{"compound": "Mg3La3Pt2Pd", "space_group": "P-62m", "system": "-1% biaxial strain in the (0001) plane", "method": "r2SCAN", "strain normal to the (0001) plane [%]": 1.155}